Within r2SCAN on HSE06 geometries, C on N's site next to a vacancy of B in h-BN (P63/mmc) (at the measured lattice, charge -1, spin 1/2, about C1 symmetry, nucleus: B with 3 N at 1.42 to 1.47 Å, 2.4 Å from the atom with the most spin) (remark: a lower, rearranged state exists) is found to have a nuclear quadrupole coupling constant of ¹¹B of 3.71 MHz and a ∫(ρ↑ − ρ↓) dV over the atom's Voronoi cell of 0.029 electrons.